Calculated properties

| compound | symmetry | method | result |
|---|---|---|---|
| rock-salt ScN | Fm-3m | r2SCAN+rVV10 | magnetization M 0.00 Bohr magnetons per atom |
| LaIrAsO | P4/nmm | r2SCAN, intrinsic part, bands filled at 300 K | spin Hall conductivity σSH from the r2SCAN meta-GGA 84 ħ/e S/cm; r2SCAN spin Hall conductivity with spin polarization parallel to the spin current 100 ħ/e S/cm |